DFT results

- TiTaMo (P3m1): DFT-r2SCAN ΔH_f -0.1 eV per atom
- Mg5PtV12O36 (C2/m), no spin: DFT-r2SCAN ΔH_f -2.5 eV per atom
- Ni₁₁Fe₂O₁₄ (nickel iron oxide) (Pmma, No. 51): DFT-HSE06 ΔH_f -1.5 eV per atom
- Li₂NdCuOSeS (P4/nmm, No. 129): r2SCAN+rVV10 ΔH_f -1.8 eV per atom
- CsLi₁₇Nb₁₈O₃₆ (cesium lithium niobium oxide) (P3̄, No. 147): DFT-PBEsol ΔH_f -2.5 eV per atom
- Cs10Mg7Zn3As10 (C222): r2SCAN+rVV10 ΔH_f -0.8 eV per atom
- Cu9O2 (Immm): DFT-r2SCAN ΔH_f -0.2 eV per atom
- zinc-blende magnesium selenide: r2SCAN+rVV10 ΔH_f -1.4 eV per atom; vs expt.: MgSe (NaCl type (B1), Fm-3m): formation enthalpy = -272 kJ/mol (298 K)
- MgZn₂In₄Al₃SnSbN₁₂ (P1, No. 1): r2SCAN+rVV10 ΔH_f -0.6 eV per atom
- MgHfSe₃ (magnesium hafnium selenide) (R3̄, No. 148): r2SCAN+rVV10 ΔH_f -1.5 eV per atom
- Be₃SiPS₂Cl₃ (Pna2₁, No. 33): r2SCAN+rVV10 ΔH_f -1.2 eV per atom
- LiAl₇As₆S₂ (Pmc2₁, No. 26): r2SCAN+rVV10 ΔH_f -0.8 eV per atom
- Ti₈W₁₇Al₇ intermetallic (Fm3̄m, No. 225): DFT-r2SCAN ΔH_f -0.1 eV per atom
- Sn3SiS8 (C2/m): r2SCAN+rVV10 ΔH_f -0.5 eV per atom
- ordered Ta₀.₅Nb₀.₅V₈N₉ (P6̄m2, No. 187): DFT-r2SCAN ΔH_f -1.3 eV per atom
- Ba₈Nb₇O₂₄ (barium niobium oxide) (P3m1, No. 156): DFT-r2SCAN ΔH_f -3.1 eV per atom
- CaHf₂SiO₇ (Cmcm, No. 63): HSEsol ΔH_f -3.5 eV per atom
- Sc₃Ti₃N₅ (scandium titanium nitride) (P2₁/m, No. 11): DFT-r2SCAN ΔH_f -1.9 eV per atom
- ordered Mg₀.₂₅Zn₀.₇₅Se (I4̄2m, No. 121): DFT-r2SCAN ΔH_f -1.0 eV per atom
- LiZnAlTeO₆ (Pna2₁, No. 33): DFT-r2SCAN ΔH_f -1.9 eV per atom
- ZnSnP₂ (zinc tin diphosphide) (P3̄m1, No. 164): r2SCAN+rVV10 ΔH_f -0.2 eV per atom; vs expt.: ZnSnP2 (I-42d): formation enthalpy = -86.6 kJ/mol, or -0.224 eV/atom
- AsP3 (Pm): vdW-DF3-opt2 ΔH_f 0.0 eV per atom
- Li₃ScAl₂C₃ (lithium scandium aluminum carbide) (Imm2, No. 44): DFT-r2SCAN ΔH_f -0.2 eV per atom
- Ti₂GeO₆ (C2/m, No. 12): r2SCAN+U ΔH_f -2.8 eV per atom
- Ca₁₆LaCu₃₁O₆₄ (calcium lanthanum copper oxide) (P1̄, No. 2): r2SCAN+U ΔH_f -1.5 eV per atom
- Li3YPt2In2 (R3m): DFT-r2SCAN ΔH_f -0.7 eV per atom
- Hf₂Ta₂N₅ (hafnium tantalum nitride) (C2/m, No. 12): DFT-r2SCAN ΔH_f -1.5 eV per atom
- CsLaTe₄ (cesium lanthanum telluride) (P4/nbm, No. 125): r2SCANh ΔH_f -1.3 eV per atom
- Ta₂BN (Cmcm, No. 63): DFT-r2SCAN ΔH_f -1.0 eV per atom
- ZrTe3O8 (Ia-3): DFT-HSE06 ΔH_f -1.6 eV per atom
- Ce₆InO₁₂ (cerium indium oxide) (P3̄m1, No. 164): DFT-r2SCAN ΔH_f -3.4 eV per atom
- AgCu2TaSe4 (P-42m): DFT-r2SCAN ΔH_f -0.5 eV per atom